Computed values

a-Al2O3 (7.2 OH/nm²), reaction O-[C4H12NSi]* + MoO2(acac)2 → O-MoO(acac)2(O[C4H12NSi])* (MoO2(acac)2 = bis(acetylacetonato)dioxomolybdenum) at a full inhibitor layer of bis(dimethylamino)dimethylsilane (bound by SiMe2(NMe2)2 + H* → SiC4H12N* + C2H7N; 1.8 per nm²), 1.11 nm² supercell / r²SCAN+rVV10 (remark: not checked against measurements; crowded by its periodic images; one patch of a glass that a learned potential made; the slab has a lower form) / activation barrier (from the adsorbed state): 2.49 eV
amorphous Si2N2O with 1.7 NH2, 3.4 OH and 3.4 NH per nm², reaction Ru(dmbd)(CO)3 → Ru(dmbd)(CO)2* + CO (Ru(dmbd)(CO)3 = tricarbonyl(2,3-dimethylbutadiene)ruthenium), 1.18 nm² cell / HSE06-D3(BJ)//r²SCAN+rVV10 (remark: r2SCAN+rVV10 missed its lab check on barriers; its edge-sharing tetrahedra may be unusually reactive; one patch of a glass that a learned potential made; the slab has a lower form) / activation barrier (from the adsorbed state): 1.81 eV / transition-state energy (relative to the separated reactants): 0.93 eV